{"formula": "wurtzite GaN", "sg": "P63mc", "case": "Ca on Ga's site next to Mg on Ga's site, charge 0, spin 1, about C1 symmetry, nucleus: Ga with 4 N at 1.92 to 1.95 Å, 1.93 Å from the atom with the most spin", "xc": "r2SCAN on HSE06 geometries", "remark": "the isotropic part lacks core polarization; in a test radical the isotropic part was over 25% off the all-electron value", "isotropic hyperfine parameter a(⁶⁹Ga) [MHz]": -50.4, "b(⁶⁹Ga) (axial hf term, A∥ = a + 2b) [MHz]": 0.84}